4H-SiC (P63mc), Ga on Si's site next to interstitial O, 4H polytype, charge 0, spin 1/2, on the quasi-cubic site of Si, about Cs symmetry / HSE06 / summed spin population Σρ(C) 0.83 electrons / summed spin population Σρ(Ga) 0.01 electrons / summed spin population Σρ(O) 0.10 electrons / summed spin population Σρ(Si) 0.07 electrons